First-principles data

rev-vdW-DF2 gives Zn3MgO4 in Cm a mean distance from the Mg site to its 2 nearest neighbours of 2.008 Å.